DFT results

Q: What does r2SCAN meta-GGA give for an O atom (bonded to 2 Ga and 1 Zn; 2.94 Å from the defect) at interstitial H (charge -1; as a hydroxyl; nearest metals Ga at 2.5 Å, Zn at 2.5 Å, In at 2.7 Å, Zn at 3.0 Å and In at 3.1 Å) in amorphous InGaZnO4 with a low mass density of 5.24 g cm⁻³ (remark: such values missed their lab check; a learned potential made the glass; it may ionize in a larger cell; metals trap two of the electrons, and in HSE06 such forms are almost never as stable as charge +1; includes a lasting rearrangement of the glass)?
A: The ¹⁷O quadrupole coupling C_Q (eQV_zz/h) is -4.71 MHz and the asymmetry parameter η of the electric field gradient tensor is 0.62.